DFT results

Compound; Space group; Case; Method; Remark; Result
Sc5SbBi4; Immm; -; r²SCAN+rVV10; -; electronic DOS in a window of about ±0.2 eV centered on the Fermi energy 0.158 states/eV per atom
CoAgInSe3; Cm; -; PBEsol; not the ground state; "electronic DOS in a window of about ±0.2 eV centered on the Fermi energy 0.476 states/eV per atom; spin polarisation in the vicinity of the Fermi level -12.91 %; maximum site-projected spin moment 1.735 Bohr magnetons"
Sc2Zr2Au; I4/mmm; -; HSE06; -; electronic DOS in a window of about ±0.2 eV centered on the Fermi energy 1.034 states/eV per atom
VIr5; P4/mmm; on the lattice of VPt5; PBEsol; -; electronic DOS in a window of about ±0.2 eV centered on the Fermi energy 0.946 states/eV per atom
NiAgCu3; Imm2; -3% biaxial strain in the (001) plane; HSE06; -; "electronic DOS in a window of about ±0.2 eV centered on the Fermi energy 0.287 states/eV per atom; strain energy 8.941 meV/atom; mean in-plane stress (negative in compression) -3.057 GPa"
hexagonal MoP; -; -; r²SCAN; -; "electronic DOS in a window of about ±0.2 eV centered on the Fermi energy 0.376 states/eV per atom; mean Fermi speed 6.367 10⁵ m/s; GH 146.4 GPa; modulus of elasticity (Hill average) 362.3 GPa; stiffness matrix element C11 366.5 GPa; stiffness matrix element C12 122.1 GPa"
Zr2VIn3; R-3m; -; WC; -; "electronic DOS in a window of about ±0.2 eV centered on the Fermi energy 0.811 states/eV per atom; spin polarisation in the vicinity of the Fermi level -1.17 %; maximum site-projected spin moment 1.034 Bohr magnetons"
ZrTiTe4; P2/m; -; HSE06+D3(BJ); doubtful; electronic DOS in a window of about ±0.2 eV centered on the Fermi energy 0.250 states/eV per atom
Cu3S2Se; R3m; -; HSE06; -; electronic DOS in a window of about ±0.2 eV centered on the Fermi energy 0.590 states/eV per atom
BaPtAu4; Cmmm; -; LAK; -; electronic DOS in a window of about ±0.2 eV centered on the Fermi energy 0.274 states/eV per atom
In5N2P2As; R3m; +2.4% biaxial strain in the (0001) plane, other dimensions held; TASK; -; electronic DOS in a window of about ±0.2 eV centered on the Fermi energy 0.059 states/eV per atom
LaGe2; I4_1/amd; on the lattice of LaSi2; HSE06; -; electronic DOS in a window of about ±0.2 eV centered on the Fermi energy 0.348 states/eV per atom